SOGGA gives In on the Ga site (site 1 of 3) in GaFe (R3̄m) (1 in 13) a DOS within ~0.4 eV of EF of 0.740 states/eV per atom, a spin polarisation in the vicinity of the Fermi level of -42.74 %, a net spin magnetic moment per cell of 26.6 Bohr magnetons and a maximum site-projected spin moment of 2.312 Bohr magnetons.